{"compound": "SrAg2GeSe4", "space_group": "I222, orthorhombic", "method": "r²SCAN+rVV10 shifted to the HSE06 gap", "long-wavelength index of refraction": 2.70, "high-frequency dielectric constant ε_∞": 7.29, "refractive index at a wavelength of 589 nm": 3.00, "double refraction at long wavelengths": 0.248, "Δn at 589 nm": 0.336, "direct optical absorption onset E_onset at 1 μm⁻¹ [eV]": 1.96}